Computed values

Al(OiPr)3 adsorbed on bare Cu(111) (adsorbed as the whole molecule, 0.67 per square nanometre) was studied in vdW-DF2, where its shortest bond from adsorbate Al to surface Cu equals 2.56 angstrom.